Simulation summary

We ran LAK + defect scattering theory on the point defect Ni_Mo in tetragonal molybdenum disilicide [I4/mmm, No. 139] (remark: not checked against measurements; only the initial slope, as a whole at.% may add far less) and found that its orientationally averaged specific residual resistivity (dilute limit) is 93.5 μΩ cm per at.%. When the unimolecular decomposition of the free GaCl2I cation to I + GaCl2⁺ is calculated with ωB97M-V//ωB97X-D3(BJ) (remark: not checked against measurements), the dissociation energy D_0 is 1.14 eV. When the point defect Mg_Zr in rock salt zirconium nitride [Fm-3m, No. 225] is calculated with PBEsol (remark: not checked against measurements), the relaxation volume is -2.4 Å³, the biaxial strain coefficient of the formation energy, (001) plane, tensile strain positive is 65 meV/% and the strain coefficient of the formation energy for uniaxial stress along [100], tension positive is 27 meV/%. When the reaction CH3C(C)N* → CH2C(C)N* + H* on Al-terminated Al3Ta(110) is calculated with harmonic transition-state theory on rev-vdW-DF2 (remark: this method missed its lab check on barriers), the log₁₀ of the forward rate constant kf (s⁻¹) at 200 °C is -1.3, the log₁₀ of the forward rate constant kf (s⁻¹) at 300 °C is 1.0, the log₁₀ of the forward rate constant kf (s⁻¹) at 400 °C is 2.7 and the log10(k_rev/s⁻¹) at 300 °C, per site at unit coverages is 8.2. We ran r2SCAN on r2SCAN+rVV10 geometries on a C atom (bonded to 3 F and C) of intact adsorbed CF3COOH on bare α-Al2O3(0001) (coverage 0.73 per nm²) (remark: at best metastable, as a reacted form is lower; a bond of the surface opens; less sure, as electrons probably drifted into a level that the hole pulls down) and found that its Bader charge on C in the core-hole state, including the charge of the hole is 0.89 e and its Bader electrons gained by the adsorbate upon core-hole creation (overestimates the charge transfer) is 0.32. When 3C-SiC (F-43m) with Ga on 0.926% of the C sites (4.5×10²⁰ cm⁻³) (periodic array of neutral dopants, at the undoped r2SCAN lattice, no spin-orbit coupling) is calculated with TASK on r2SCAN geometries (remark: not checked against measurements), the M_tot per dopant is 1 Bohr magnetons, the local spin moment m_Ga is 0.23 Bohr magnetons and the magnetic moment on the atoms neighboring Ga is 0.17 Bohr magnetons. When intact adsorbed SiH2Cl2 on bare Cu(111) slab (adsorbed at an areal density of 1.14/nm²) is calculated with r2SCAN on r2SCAN+rVV10 geometries, the post-adsorption work function φ is 4.96 eV. When the reaction Cu(acac)2* → Cu(acac)* + acac* on Al-terminated θ-CuAl2(001) (acac: acetylacetonate) is calculated with harmonic transition-state theory on r2SCAN+rVV10//rev-vdW-DF2 (remark: the same calculation in rev-vdW-DF2 missed its lab check on barriers; the saddle has no imaginary mode on a rigid slab; the surface itself rearranges; it probably has a faster way to split), the base-10 logarithm of the reactive sticking coefficient at 300 °C is 0.0. When the bound O–vacancy pair, with the vacancy on the Si site, in orthorhombic titanium disilicide [Cmcm, No. 63] (lowest-energy Si site, O coordinated by 1 Si and 2 Ti, vacancy formation energy included, O referenced to O2 gas and Si to the pure element) is calculated with r2SCAN (remark: not checked against measurements), the solution energy without ZPE correction is -1.17 eV and the dissolution energy including zero-point vibrational energy is -1.15 eV. When a vacancy of Hf next to interstitial H in HfZrO4 [Pc] (polar orthorhombic phase, Hf and Zr in alternate (001) planes, charge -3, C1 symmetry, local vibrational mode: the 2nd highest of 2, a bend or wag of H across its bond to O) is calculated with RPBE at r2SCAN's lattice, the harmonic vibrational frequency is 833 cm-1. We ran PBE0-D3(BJ)//ωB97X-D3(BJ) on the gas-phase dissociative electron attachment e⁻ + AlH2(OH2) → AlH(OH2)⁻ (as loosely held pieces) + H (remark: not checked against measurements) and found that its thermochemical threshold Eth(0 K) is 1.95 eV. We ran r2SCAN+rVV10 on polar orthorhombic (Pca21) Hf0.5Zr0.5O2 with Sr on 9.38% of the cation sites and compensating vacancies on 4.69% of the O sites (stress-free, one quasi-random Zr15Hf14Sr3O61 cell) and found that its effective coordination number of Sr is 6.7, its average bond distance of Sr to its bonded neighbors is 2.468 Å, its effective coordination number of Hf is 6.3, its average bond distance of Hf to its bonded neighbors is 2.116 Å, its effective coordination number of Zr is 6.3 and its average bond distance of Zr to its bonded neighbors is 2.135 Å. When hexagonal Sn3Zr5N [P63/mcm, No. 193] (cell and coordinates from the r²SCAN meta-GGA) is calculated with r2SCAN + Boltzmann transport with a constant mean free path (remark: not checked against measurements), the transverse orbital magnetoresistance Δρ/ρ at Bλ = 100 T nm (averaged over three axes) is 4.6 %, the transverse orbital magnetoresistance Δρ/ρ at Bλ = 1000 T nm (averaged over three axes) is 120 %, the ordinary (orbital) longitudinal magnetoresistance averaged over three axes at a field–mean-free-path product of 100 T nm is 1.8 % and the ordinary (orbital) longitudinal magnetoresistance averaged over three axes at a field–mean-free-path product of 1000 T nm is 24 %. We ran ωB97M-V//ωB97X-D3(BJ) on the EI fragmentation pathway ClF + e⁻ → Cl⁺ + F + 2e⁻ (gas phase) (remark: not checked against measurements) and found that its thermochemical threshold Eth(0 K) is 15.63 eV. When a surface Mo atom (bonded to 10 Mo, and to O and N of the adsorbate; 0.1 Å above the adsorbate-free surface's top heavy atom) beside reacted N2O (split into N2 (on Mo) and O (on Mo)) on bare Mo(110) slab (adsorbed at an areal density of 0.89/nm²) is calculated with r2SCAN+rVV10 (remark: other products may be lower), the lower end of the Mo–Mo bond-length range is 2.68 Å, the maximum Mo–Mo bond length is 3.22 Å, the Mo(surface)-O(adsorbate) bond distance is 2.06 Å and the Mo(surface)-N(adsorbate) bond distance is 2.10 Å. We ran r2SCAN ΔSCF on the (S_N–O_N) defect complex in wurtzite aluminum nitride [P63mc, No. 186] (charge 0, atom: Al with 1 O at 1.88 Å, 2 N at 1.93 to 1.94 Å, 1 S at 2.37 Å and 1 Al at 2.54 Å, 1.9 Å from the defect) (remark: such values missed their lab check, which had only other elements) and found that its Al 2p BE shift vs. pristine crystal is -0.70 eV, its initial-state contribution to the Al 2p core-level shift relative to the perfect crystal is -0.30 eV and its final-state relaxation contribution to the Al 2p BE shift from the perfect-lattice value is -0.40 eV.